Calculated properties

At the anisotropic Eliashberg theory in r2SCAN level, Sc$_2$ZrC$_4$ in No. 123 (spin-orbit: if heavy) shows a r2SCAN superconducting critical temperature from the anisotropic Eliashberg equations with any spin–orbit coupling (SOC) correction applied of 1.0 K.
According to anisotropic Eliashberg theory in r2SCAN, Na$_5$B$_6$C$_6$ in No. 162 (spin-orbit: if heavy) has a r2SCAN superconducting critical temperature from the anisotropic Eliashberg equations with any spin–orbit coupling (SOC) correction applied of 77.3 K.
According to anisotropic Eliashberg theory in r2SCAN, CoBeB3 in Pmn21 (spin-orbit: if heavy) has a r2SCAN superconducting critical temperature from the anisotropic Eliashberg equations with any spin–orbit coupling (SOC) correction applied of 29.3 K.
According to anisotropic Eliashberg theory in r2SCAN, cubic TiC (spin-orbit: if heavy) has a r2SCAN superconducting critical temperature from the anisotropic Eliashberg equations with any spin–orbit coupling (SOC) correction applied of 0.0 K.
According to anisotropic Eliashberg theory in r2SCAN, LiAl in No. 51 (spin-orbit: if heavy) has a r2SCAN superconducting critical temperature from the anisotropic Eliashberg equations with any spin–orbit coupling (SOC) correction applied of 0.0 K.
According to anisotropic Eliashberg theory in r2SCAN, ScZr$_3$MoTc$_7$ in No. 8 has a r2SCAN superconducting critical temperature from the anisotropic Eliashberg equations with any spin–orbit coupling (SOC) correction applied of 15.7 K.
According to anisotropic Eliashberg theory in r2SCAN, As$_3$Se$_2$ in No. 166 (remark: relaxed again to a c axis 11% longer than its try's) has a r2SCAN superconducting critical temperature from the anisotropic Eliashberg equations with any spin–orbit coupling (SOC) correction applied of 0.8 K.
According to anisotropic Eliashberg theory in r2SCAN, V11RuSi4 in I-42m (spin-orbit: if heavy) has a r2SCAN superconducting critical temperature from the anisotropic Eliashberg equations with any spin–orbit coupling (SOC) correction applied of 14.6 K.